DFT results

At the r2SCAN level, Al2CrS4 (aluminum chromium sulfide) (Imma) shows a 44 component of the elastic stiffness tensor in Voigt notation of 56.0 GPa, a 55 component of the elastic stiffness tensor in Voigt notation of 51.6 GPa and a 66 component of the elastic stiffness tensor in Voigt notation of 28.0 GPa.

At the r2SCAN+rVV10 level, InSnSb (P63mc) shows a 11 component of the elastic stiffness tensor in Voigt notation of 63.7 GPa, a 12 component of the elastic stiffness tensor in Voigt notation of 27.3 GPa, a 13 component of the elastic stiffness tensor in Voigt notation of 28.2 GPa, a 33 component of the elastic stiffness tensor in Voigt notation of 63.8 GPa and a 44 component of the elastic stiffness tensor in Voigt notation of 32.3 GPa.

According to r2SCAN, Pr2AlGe6 (praseodymium aluminum germanide) (C2/m) has a 46 component of the elastic stiffness tensor in Voigt notation of 0.0 GPa.

At the r2SCAN+U level, Ni3TeO6 (P21/c) shows a 46 component of the elastic stiffness tensor in Voigt notation of 0.0 GPa.

According to r2SCAN, ScMg4Pt15 intermetallic (P4/mmm) has a 11 component of the elastic stiffness tensor in Voigt notation of 291 GPa, a 12 component of the elastic stiffness tensor in Voigt notation of 166 GPa, a 13 component of the elastic stiffness tensor in Voigt notation of 167 GPa, a 33 component of the elastic stiffness tensor in Voigt notation of 289 GPa, a 44 component of the elastic stiffness tensor in Voigt notation of 114 GPa and a 66 component of the elastic stiffness tensor in Voigt notation of 115 GPa.

At the r2SCAN level, TaNbCo (Fmmm) shows a 11 component of the elastic stiffness tensor in Voigt notation of 370 GPa, a 12 component of the elastic stiffness tensor in Voigt notation of 165 GPa, a 13 component of the elastic stiffness tensor in Voigt notation of 131 GPa, a 22 component of the elastic stiffness tensor in Voigt notation of 299 GPa, a 23 component of the elastic stiffness tensor in Voigt notation of 220 GPa and a 33 component of the elastic stiffness tensor in Voigt notation of 311 GPa.

According to r2SCAN, YTi2Rh3 intermetallic (P4/mmm) has a 11 component of the elastic stiffness tensor in Voigt notation of 237 GPa, a 12 component of the elastic stiffness tensor in Voigt notation of 117 GPa, a 13 component of the elastic stiffness tensor in Voigt notation of 115 GPa, a 33 component of the elastic stiffness tensor in Voigt notation of 285 GPa, a 44 component of the elastic stiffness tensor in Voigt notation of 44.5 GPa and a 66 component of the elastic stiffness tensor in Voigt notation of 53.4 GPa.

At the r2SCAN level, Ir2Ga5 intermetallic (C2/c) shows a 46 component of the elastic stiffness tensor in Voigt notation of 17.5 GPa.

At the r2SCAN level, Y4Ru2Cu intermetallic (R-3m) shows a 11 component of the elastic stiffness tensor in Voigt notation of 125 GPa, a 12 component of the elastic stiffness tensor in Voigt notation of 64.1 GPa, a 13 component of the elastic stiffness tensor in Voigt notation of 69.6 GPa, a 33 component of the elastic stiffness tensor in Voigt notation of 112 GPa, a 44 component of the elastic stiffness tensor in Voigt notation of 43.4 GPa and a 14 component of the elastic stiffness tensor in Voigt notation of 14.3 GPa.

According to r2SCAN, Sc2AgIn3 intermetallic (Pmm2) has a 44 component of the elastic stiffness tensor in Voigt notation of 35.8 GPa, a 55 component of the elastic stiffness tensor in Voigt notation of 40.7 GPa and a 66 component of the elastic stiffness tensor in Voigt notation of 41.9 GPa.

According to r2SCAN, ScGeSe (P4/nmm) has a 11 component of the elastic stiffness tensor in Voigt notation of 174 GPa, a 12 component of the elastic stiffness tensor in Voigt notation of 55.7 GPa, a 13 component of the elastic stiffness tensor in Voigt notation of 44.0 GPa, a 33 component of the elastic stiffness tensor in Voigt notation of 129 GPa, a 44 component of the elastic stiffness tensor in Voigt notation of 34.0 GPa and a 66 component of the elastic stiffness tensor in Voigt notation of 82.3 GPa.

According to r2SCAN, Gd(SO4)(OH) (P21/c) has a 44 component of the elastic stiffness tensor in Voigt notation of 39.8 GPa, a 55 component of the elastic stiffness tensor in Voigt notation of 67.0 GPa, a 66 component of the elastic stiffness tensor in Voigt notation of 41.0 GPa, a 15 component of the elastic stiffness tensor in Voigt notation of 0.2 GPa, a 25 component of the elastic stiffness tensor in Voigt notation of 13.6 GPa and a 35 component of the elastic stiffness tensor in Voigt notation of -6.9 GPa.

According to r2SCAN+rVV10, PdNF (P-1) has a 24 component of the elastic stiffness tensor in Voigt notation of 4.4 GPa, a 25 component of the elastic stiffness tensor in Voigt notation of 2.5 GPa, a 26 component of the elastic stiffness tensor in Voigt notation of -23.8 GPa, a 34 component of the elastic stiffness tensor in Voigt notation of 46.8 GPa, a 35 component of the elastic stiffness tensor in Voigt notation of 6.2 GPa and a 36 component of the elastic stiffness tensor in Voigt notation of 3.3 GPa.

According to r2SCAN, TiSn9O20 (titanium tin oxide) (C2/m) has a 44 component of the elastic stiffness tensor in Voigt notation of 54.5 GPa, a 55 component of the elastic stiffness tensor in Voigt notation of 127 GPa, a 66 component of the elastic stiffness tensor in Voigt notation of 90.3 GPa, a 15 component of the elastic stiffness tensor in Voigt notation of 22.2 GPa, a 25 component of the elastic stiffness tensor in Voigt notation of 59.0 GPa and a 35 component of the elastic stiffness tensor in Voigt notation of -15.0 GPa.

According to r2SCAN, Sr6Cu2Sn7 intermetallic (C2/m) has a 46 component of the elastic stiffness tensor in Voigt notation of -6.4 GPa.

According to r2SCAN+rVV10, CaP15 (calcium phosphide) (P-1) has a 45 component of the elastic stiffness tensor in Voigt notation of -2.1 GPa, a 46 component of the elastic stiffness tensor in Voigt notation of -3.8 GPa and a 56 component of the elastic stiffness tensor in Voigt notation of -6.0 GPa.